According to DFT-LDA, NiCo2Ge2 (P3m1, trigonal) has a formation energy of -0.25 eV/atom.